## an O vacancy near the interface of GeO2 on Ge(001), 0.9 Å into the amorphous GeO2 from interface 2, at a site bonded to 2 Ge
r2SCAN results
remark: one site in one model; shallow levels aren't counted
stable defect charge state q from VBM to CBM of Ge: 0.00 e